Simulation summary

ωB97M(2)//PBE0-D3(BJ) gives the gas-phase reaction SiF2 → SiF + F an enthalpy of reaction at 298 K of 642.7 kJ/mol.

PBEsol (partly with r²SCAN force constants) + T-matrix and Boltzmann transport gives As at the B position in zincblende BP (F-43m, No. 216) (defect charge +1, spin moment 1 μ_B, 1×10²⁰ defects per cm³, phonon-electron scattering not included) (remark: the same calculation in r2SCAN missed its lab check on dopants that give free carriers; leaves out scattering by the defect's spin or reorientation; from a small supercell, whose images affect the defect strongly) a ⟨τ_ph-def⁻¹⟩ at 1.5 THz (IFC perturbation only) of 0.096 ns⁻¹, a ⟨τ_ph-def⁻¹⟩ at 2 THz (IFC perturbation only) of 0.33 ns⁻¹, a ⟨τ_ph-def⁻¹⟩ at 3 THz (IFC perturbation only) of 2.3 ns⁻¹, a ⟨τ_ph-def⁻¹⟩ at 4 THz (IFC perturbation only) of 14 ns⁻¹, a ⟨τ_ph-def⁻¹⟩ at 6 THz (IFC perturbation only) of 150 ns⁻¹ and a ⟨τ_ph-def⁻¹⟩ at 8 THz (IFC perturbation only) of 96 ns⁻¹.

r²SCAN+rVV10 predicts that the Br adatom on the clean buckled-dimer Si(100)-p(2×2) surface (adsorbate density 0.85 nm^-2) has a shortest interfacial Br-Si bond, adsorbate Br to substrate Si of 2.25 Å.

r²SCAN on HSE06 geometries predicts that N at an interstitial site adjacent to N at the C position in 4H-SiC (P63mc, No. 186) (4H polytype, charge +1, spin 1/2, on the quasi-cubic site of C, about Cs symmetry, nucleus: Si with 2 N at 1.67 to 1.85 Å and 2 C at 1.86 Å, 2.45 Å from the atom with the most spin) has a N↑ − N↓ in the atom's Voronoi cell of 0.029 electrons.

RPBE predicts that Li at a substitutional site in bcc Fe (remark: this method missed its lab check) has a principal value of the isotropic elastic dipole tensor, P (positive = expansive) of 1.5 eV.

LAK on r²SCAN geometries gives SiGe:N (F-43m, N_N = 2.2×10²⁰ cm⁻³, 0.926% of Si sites) (atomically ordered alloy, neutral dopants on a regular lattice, r2SCAN cell of the dopant-free crystal, SOC off) (remark: not checked against measurements) an atom-projected weight of N at the conduction band edge E_C of 1.1 % and a CBM spin splitting (minority − majority) of 0.013 eV.

PBEsol on r²SCAN+rVV10 geometries predicts that an unsupported (110) nanosheet comprising 8 cationic layers of m-HfO2 (P21/c) (O → 2 F substitution, 1 per 38 Å² on each side) (remark: not checked against measurements) has a surface energy σ (mean of both faces, relative to the crystal and free HF and H2O at 0 K) of 0.40 J/m², a total energy referenced to the monoclinic (P21/c) bulk crystal and isolated HF and H2O at T = 0 K of 118.9 meV per cation, a substitution energy per O replaced with 2 F, relative to the clean slab, with HF as reactant and H2O as by-product (negative if exothermic) of -2.665 eV and an absolute value of the vacuum-level discontinuity across the film of 0.00 eV.

rev-vdW-DF2 gives C* on Si-terminated NbSi2(10-12) (C at 1.0 at./nm², strongest binding site) a maximum displacement of the host atoms of 0.47 Å and an elastic energy of the host crystal of 1.04 eV.